Calculated properties

compound, symmetry, theory, theoretical bandgap [eV]
RuSr2H6, #225, DD-r²SCANH with spin-orbit coupling, 4.57
YHSe, #187, HSE06, 2.28